According to r²SCAN+rVV10, Sb6O5F8 (space group P1) has an electron DOS effective mass of 2.9 m_e, an effective DOS Nc (T = 300 K) of 1.2e+20 cm^-3, a gap to the next-higher conduction band of 0.28 eV, a hole effective mass of 1.6 m_e, a density-of-states mass md* for holes of 4.7 m_e and an effective density of states at the valence band edge at room temperature of 2.6e+20 cm^-3.
According to DFT-r2SCAN, SrCa2WO6 (space group R3) has an electron DOS effective mass of 22 m_e, an effective DOS Nc (T = 300 K) of 2.5e+21 cm^-3, a gap to the next-higher conduction band of 0.02 eV, a hole effective mass of 12 m_e, a density-of-states mass md* for holes of 14 m_e and an effective density of states at the valence band edge at room temperature of 1.3e+21 cm^-3.
At the DFT-r2SCAN level, PdIrVO6 (space group P-31c) shows an electron DOS effective mass of 2.2 m_e, an effective DOS Nc (T = 300 K) of 7.9e+19 cm^-3, a gap to the next-higher conduction band of 0.43 eV, a hole effective mass of 1.9 m_e, a density-of-states mass md* for holes of 13 m_e and an effective density of states at the valence band edge at room temperature of 1.2e+21 cm^-3.
According to DFT-r2SCAN, BaIn2F8 (space group C2/m) has an electron DOS effective mass of 0.49 m_e, an effective DOS Nc (T = 300 K) of 8.5e+18 cm^-3, a gap to the next-higher conduction band of 2.62 eV, a hole effective mass of 8.8 m_e, a density-of-states mass md* for holes of 14 m_e and an effective density of states at the valence band edge at room temperature of 1.3e+21 cm^-3.
At the r²SCAN+rVV10 level, Fr2NpO2Br4 (space group P21/c) shows an electron DOS effective mass of 26 m_e, an effective DOS Nc (T = 300 K) of 3.4e+21 cm^-3, a gap to the next-higher conduction band in the same spin channel of 0.00 eV, a density-of-states mass md* for holes of 25 m_e, an effective density of states at the valence band edge at room temperature of 3.2e+21 cm^-3 and a splitting between the top valence band and the next same-spin band of 0.35 eV.
According to r²SCAN+rVV10, Na2CdIrCl8 (space group P2/m) has an electron DOS effective mass of 12 m_e, an effective DOS Nc (T = 300 K) of 1.1e+21 cm^-3, a gap to the next-higher conduction band in the same spin channel of 2.08 eV, a hole effective mass of 4.2 m_e, a density-of-states mass md* for holes of 3.8 m_e and an effective density of states at the valence band edge at room temperature of 1.9e+20 cm^-3.
According to r²SCAN+rVV10, C6H4Cl2CuN2 (space group P21/c) has an electron DOS effective mass of 3.9 m_e, an effective DOS Nc (T = 300 K) of 1.9e+20 cm^-3, a gap to the next-higher conduction band in the same spin channel of 0.00 eV, an energy of the opposite-spin conduction band minimum above the CBM of 1.15 eV, a hole effective mass of 3.2 m_e and a density-of-states mass md* for holes of 3.7 m_e.
At the DFT-r2SCAN level, Ca2MgIrO6 (space group P21/c) shows an electron DOS effective mass of 2.4 m_e, an effective DOS Nc (T = 300 K) of 9.4e+19 cm^-3, a gap to the next-higher conduction band in the same spin channel of 0.27 eV, a hole effective mass of 2.4 m_e, a density-of-states mass md* for holes of 2.3 m_e and an effective density of states at the valence band edge at room temperature of 8.8e+19 cm^-3.
At the DFT-r2SCAN level, Ca5P3H (space group P63/mcm) shows an electron DOS effective mass of 2.9 m_e, an effective DOS Nc (T = 300 K) of 1.2e+20 cm^-3, a gap to the next-higher conduction band of 0.00 eV, a hole effective mass of 0.28 m_e, a density-of-states mass md* for holes of 0.29 m_e and an effective density of states at the valence band edge at room temperature of 3.9e+18 cm^-3.
At the DFT-r2SCAN level, Zr3Pd4Bi2Sb2 (space group I-42m) shows an electron DOS effective mass of 0.39 m_e, an effective DOS Nc (T = 300 K) of 6.2e+18 cm^-3, a gap to the next-higher conduction band of 0.16 eV, a hole effective mass of 0.56 m_e, a density-of-states mass md* for holes of 1.7 m_e and an effective density of states at the valence band edge at room temperature of 5.4e+19 cm^-3.
At the r²SCAN+rVV10 level, Ag2GeSe2S (space group Cmc21) shows an electron DOS effective mass of 0.13 m_e, an effective DOS Nc (T = 300 K) of 1.2e+18 cm^-3, a gap to the next-higher conduction band of 0.99 eV, a hole effective mass of 1.0 m_e, a density-of-states mass md* for holes of 1.4 m_e and an effective density of states at the valence band edge at room temperature of 4.3e+19 cm^-3.
At the r²SCAN+rVV10 level, CdZn3Te4 (space group P-43m) shows an electron DOS effective mass of 0.11 m_e, an effective DOS Nc (T = 300 K) of 9.7e+17 cm^-3, a gap to the next-higher conduction band of 0.83 eV, a hole effective mass of 0.54 m_e, a density-of-states mass md* for holes of 1.7 m_e and an effective density of states at the valence band edge at room temperature of 5.5e+19 cm^-3.